DFT results

Calculations on tetragonal CsI2Li in No. 129 with DFT (PBEsol) yield a hole mass (harmonic mean over directions) of 0.611 m_e, an elastic constant C11 of 18.83 GPa, an elastic constant C12 of 18.96 GPa, an elastic constant C13 of 3.55 GPa and an elastic constant C33 of 24.52 GPa. Calculations on orthorhombic Ac4CdO8Zn in No. 65 with r2SCAN meta-GGA (remark: doubtful) yield a hole mass (harmonic mean over directions) of 0.653 m_e. With DFT (PBEsol), we obtain for cubic O6Ra2TaTl in No. 225 (remark: doubtful) a hole mass (harmonic mean over directions) of 0.741 m_e. With rVV10, we obtain for a freestanding sheet of monoclinic Pt2SSe7Sn2 in No. 8 (1-layer slab) a hole mass (harmonic mean over directions) of 0.458 m_e.